Computed values

3C-SiC (space group F-43m), Co on C's site, charge +2, 1 unpaired electron, Co relaxed off the site, like an interstitial beside a vacancy, no free-carrier scattering, 1e20 defects/cm³ by HSE06 (partly with r²SCAN force constants) + T-matrix and Boltzmann transport (remark: the same calculation in r2SCAN missed its lab check on dopants that give free carriers; the defect's scattering is probably a little low; leaves out scattering by the defect's spin or reorientation; may not be converged in the phonon mesh; from a small supercell, whose images affect the defect strongly; rough, as a distortion around the defect is nearly unstable) → lattice thermal conductivity reduction at 300 K 74 %, Δ(1/κ) at 300 K 5.1 m K/kW
zinc-blende GaAs (space group F-43m), Ti on Ga's site, charge -1, 2 unpaired electrons, no free-carrier scattering, 1e20 defects/cm³ by HSE06 (partly with r²SCAN force constants) + T-matrix and Boltzmann transport (remark: the same calculation in r2SCAN missed its lab check on dopants that give free carriers; the defect's scattering is probably a little low; leaves out scattering by the defect's spin or reorientation; from a small supercell, whose images affect the defect strongly) → lattice thermal conductivity reduction at 300 K 33 %, Δ(1/κ) at 300 K 11 m K/kW